Calculated properties

Task: estimate the r2SCAN result for LaYZn2As2O2 (space group P2_1/m) (2/2 SL).
Answer: mean interatomic distance between lanthanum and its 4 nearest neighbouring atoms 2.388 Å and mean interatomic distance between yttrium and its 4 nearest neighbouring atoms 2.241 Å